DFT results

* NbAu2Zn3 in P4/mmm, (101) surface, 8.3 Å film: GGA-PBEsol electron work function 4.68 eV
* CoPt2Cu (100) surface in I4/mmm, 7.6 Å thick film: GGA-PBEsol electron work function 5.27 eV